Simulation summary

Within r²SCAN+rVV10, a free-standing α-Ga2O3(10-10) slab (corundum, R-3c) with 3 cation layers (orientation given in the axes of a 5.0 × 5.0 × 13.4 Å cell, both faces clean) (remark: not checked against measurements; the film left that phase as it relaxed, and what it became depends on the search) is found to have an excess normal force per unit width per face along the 4.99 Å cell edge (positive in tension) of 0.11 N/m, an excess stress per surface transverse to the 4.99 Å cell edge (positive values tensile) of 0.66 N/m and a per-face excess shear stress magnitude along the 4.99 Å cell vector of 0.02 N/m.